Computed values

Hf3ZrSn4S8Se8, sheet by PET-MAD-S 1.6 (machine-learned potential) → energy of mixing from HfSnS2Se2 and ZrSnS2Se2 as such sheets -0.422 meV/atom